First-principles data

DFT (PBEsol) gives Hf2ZrTiN4 in Cm a lattice parameter along the a axis of 10.41 angstrom, a cell parameter along the b axis of 3.145 angstrom, a unit cell dimension c of 5.462 angstrom, a calculated density of 10.42 g/cc, a mean distance to the closest neighbouring atom of 2.197 angstrom and a conventional unit-cell parameter β of 100.0 deg.
DFT (PBE) predicts that Mn6AgGe4 in R-3m has a lattice parameter along the a axis of 5.221 angstrom and a unit cell dimension c of 19.73 angstrom.
DFT (PBE) gives Fe3CoPt4Ni4 in Pmm2 a lattice parameter along the a axis of 3.725 angstrom, a cell parameter along the b axis of 3.761 angstrom, a unit cell dimension c of 11.07 angstrom, a calculated density of 13.29 g/cc, a mean distance to the closest neighbouring atom of 2.572 angstrom and a smallest first-neighbour distance of iron of 2.497 angstrom.
PBE+U predicts that Eu3Mo2O9 in R-3c has a lattice parameter along the a axis of 9.820 angstrom and a unit cell dimension c of 13.72 angstrom.
DFT (PBE) gives Mn2Hf2Ti2Si5 in Ibam a lattice parameter along the a axis of 7.817 angstrom, a cell parameter along the b axis of 16.54 angstrom and a unit cell dimension c of 5.086 angstrom.
DFT-LDA gives SnGeTe2 in Cm a lattice parameter along the a axis of 7.465 angstrom, a cell parameter along the b axis of 4.272 angstrom, a unit cell dimension c of 7.431 angstrom, a calculated density of 6.634 g/cc, a mean distance to the closest neighbouring atom of 2.901 angstrom and a conventional unit-cell parameter β of 109.3 deg.
DFT (PBE) predicts that ZrTiN2O in Cc has a lattice parameter along the a axis of 9.089 angstrom, a cell parameter along the b axis of 5.415 angstrom, a unit cell dimension c of 5.755 angstrom, a calculated density of 5.158 g/cc, a mean distance to the closest neighbouring atom of 1.966 angstrom and a conventional unit-cell parameter β of 123.6 deg.
DFT (PBEsol) gives Y2Ru3Ni in R-3m ((11-20) plane strained biaxially by +3%) a lattice parameter along the a axis of 5.259 angstrom, a unit cell dimension c of 13.22 angstrom, a calculated density of 8.763 g/cc, a mean distance to the closest neighbouring atom of 2.712 angstrom, a smallest first-neighbour distance of nickel of 2.651 angstrom and a maximum first-shell bond length around nickel of 2.689 angstrom.
r2SCAN meta-GGA predicts that GaAlP2 in P3m1 (pressure: 2 GPa) has a lattice parameter along the a axis of 3.823 angstrom, a unit cell dimension c of 12.60 angstrom, a calculated density of 3.304 g/cc, a mean distance to the closest neighbouring atom of 2.346 angstrom, a smallest first-neighbour distance of aluminum of 2.345 angstrom and a maximum first-shell bond length around aluminum of 2.359 angstrom.
DFT (PBEsol) predicts that B2 ScAl in Pm-3m ((111) plane strained biaxially by +1.5%) has a lattice parameter along the a axis of 3.376 angstrom, a calculated density of 3.105 g/cc, a mean distance to the closest neighbouring atom of 2.891 angstrom, a smallest first-neighbour distance of scandium of 2.891 angstrom, a maximum first-shell bond length around scandium of 2.935 angstrom and an out-of-plane strain normal to (111) of -0.190 %. Experimentally, unstrained ScAl (CsCl type, Pm-3m) has a = 3.45 Å (298 K).
PBE+U gives W2Fe4O9 in P-3c1 a lattice parameter along the a axis of 5.204 angstrom and a unit cell dimension c of 14.41 angstrom.
DFT (PBE) predicts that Al4P2AsSb in Pmm2 (pressure: 1.5 GPa) has a lattice parameter along the a axis of 4.027 angstrom, a cell parameter along the b axis of 8.068 angstrom, a unit cell dimension c of 5.693 angstrom, a calculated density of 3.291 g/cc, a mean distance to the closest neighbouring atom of 2.436 angstrom and a smallest first-neighbour distance of aluminum of 2.407 angstrom.